Cu₂SnSTe₂ (P3m1, No. 156) by PBEsol (remark: doubtful) => near-Fermi-level density of states (DOS, window half-width ≈ 0.2 eV) 0.610 states/eV per atom
TiMo₂Mn (F4̄3m, No. 216) by PBEsol => near-Fermi-level density of states (DOS, window half-width ≈ 0.2 eV) 0.702 states/eV per atom, mean Fermi velocity ⟨vF⟩ 4.153 10⁵ m/s